Within HSE06-D3(BJ)//r2SCAN+rVV10, tetrakis(dimethylamido)hafnium adsorbed on 4H-SiC(0001) slab with every top-layer silicon atom terminated by one OH group (0.98 nm² supercell) (remark: not checked against measurements; on the hexagonally stacked one of this polytype's two terraces) is found to have a molecular adsorption energy (negative if bound) of -0.85 eV.
Within r2SCAN-D4/SMD//B3LYP-D4 with no outer waters, the aqueous conversion of [Ga(H2P2O7)(H2O)4]⁺ (octahedral, singlet, ligand bound by 2 phosphoryl O, protonated at phosphoryl O ×2) to [Ga(H2P2O7)(H2O)5]⁺ (octahedral, singlet, ligand bound by 1 phosphoryl O, protonated at phosphoryl O ×2) (balanced by liquid water; ligand, in any protonation state: pyrophosphate) (remark: not checked against measurements) is found to have a standard Gibbs energy change at 25 °C of 7.2 kJ/mol.
One impact of a neutral 25 eV Ar atom on amorphous SiO2 with 1.4 free OH per nm² (incident along the normal, on a line that passes 0.34 Å from O 0.6 Å below the top and 1.46 Å from Si 1.2 Å below the top, slab at 0 K) was studied in r2SCAN molecular dynamics (remark: the total energy wasn't well conserved; one trajectory, not a mean; a learned potential made the glass), where its kinetic energy of the atoms that stay (at the run's end, after 390 fs) equals 5.95 eV, its gain in potential energy (at the run's end, after 390 fs) equals 7.28 eV and its energy carried off by the damping that stands for the surrounding solid (at the run's end, after 390 fs) equals 11.91 eV.
the dissociation of SiH₂N(C(CH₃)(NCH(CH₃)₂))(CH(CH₃)₂)* into iPr-amd* and SiH₂* on the Co(0001) surface (iPr-amd: N,N'-diisopropylacetamidinate) was studied in optB88-vdW//rev-vdW-DF2 (remark: the same calculation in rev-vdW-DF2 missed its lab check; the barrier may be far too high, as the path may not begin at the reactant's lowest pose; further bonds break past the saddle), where its activation barrier from the adsorbed reactant equals 1.13 eV.
Within CCSD(T)//ωB97X-D3(BJ), the gas-phase dissociative electron attachment e⁻ + LaHCl2 → LaHCl + Cl⁻ (remark: not checked against measurements) is found to have a thermochemical threshold energy at 0 K of 1.77 eV.
Al(CH₃)₂F(ads) → Al(CH₃)₂(ads) + F(ads) on IrAl(110) with mixed Al/Ir termination was studied in RPBE//rev-vdW-DF2, where its activation barrier from the adsorbed reactant equals 1.23 eV and its energy of the transition state relative to the gas-phase reactant equals 0.14 eV.
Within PBE0-D3(BJ)//ωB97X-D3(BJ), the gas-phase ion-pair formation e⁻ + TiMeF → TiF⁺ + CH3⁻ + e⁻ (remark: not checked against measurements) is found to have a thermochemical threshold energy at 0 K of 9.74 eV.
a short-circuited Ru(0001)/HfO₂(111)/Ru(0001) capacitor with a polar Pca2_1 film (6 cation planes thick, hcp Ru strained to fit the film, abrupt single-domain model, polarization counted from cubic fluorite, polarized from bottom to top, with one O vacancy just above cation plane 1 from the bottom (by its place in the cubic fluorite), on a site that is fourfold in the bulk, one per 45 Å², neutral cell) was studied in PBEsol with a finer k-mesh on r2SCAN+rVV10 geometries (remark: not checked against measurements), where its vacancy formation energy (relative to O2 at 0 K, uncorrected) equals 4.63 eV.
Within HSE06 on r2SCAN geometries, a Ga atom (bonded to 4 O; 3.56 Å from the defect) (the lower in coupling of 2 such) at an O vacancy holding one H (charge -1; as H on metal; the missing O was bonded to 3 Ga; nearest metals Ga at 1.6 Å, Ga at 1.8 Å, Ga at 2.1 Å, Ga at 3.4 Å and Ga at 3.6 Å) in amorphous 1:3:2 indium-gallium-zinc oxide (remark: such values missed their lab check; a learned potential made the glass; metals trap two of the electrons, and in HSE06 such forms are almost never as stable as charge +1) is found to have a quadrupole coupling C_Q of ⁷¹Ga of 15.4 MHz.
Within HSE06, interstitial O neighboring substitutional N in diamond cubic Si (Fd3̄m, no. 227) (charge 0, spin 1/2, about C1 symmetry, nucleus: Si with 4 Si at 2.35 to 2.36 Å, 5.81 Å from the atom with the most spin) is found to have a net spin on the atom (in its Voronoi cell) of 0.018 electrons, a net s spin on the atom (in its PAW sphere) of 0.002 electrons and a net p spin on the atom (in its PAW sphere) of 0.006 electrons.
SiH2I2 adsorbed on a full inhibitor layer of (dimethylamino)trimethylsilane (bound by SiMe3(NMe2) → SiC5H14N* + ½ H2; 2.0 per nm²) on bare W(110) slab (lateral cell area 1.48 nm², under 10 Pa of gas) was studied in transition-state theory on rev-vdW-DF2//r2SCAN+rVV10 (remark: not checked against measurements; with estimated vibrations), where its log10 of the equilibrium fractional coverage by the intact molecule, ignoring reactions (400 °C) equals -10.9.
GdScO₃ with the perovskite structure (monodomain Pnma crystal, T = 0 K, strain clamped at the stress-free state, pseudocubic axes with a ≤ b ≤ c) was studied in PBEsol, where its lowest principal static permittivity equals 22.3, its middle principal static permittivity equals 26.0 and its highest principal static permittivity equals 28.4.